Task: estimate the DFT (r2SCAN) result for the magnesium–aluminum complex (Mg_{Zn}–Al_{Zn}) in wurtzite ZnO (Cs-symmetric defect, net charge +1).
Answer: average distance between the defect Al atom and 4 neighboring O atoms 1.791 Å, average distance between the defect Mg atom and 4 neighboring O atoms 1.968 Å and net spin magnetic moment 0 μB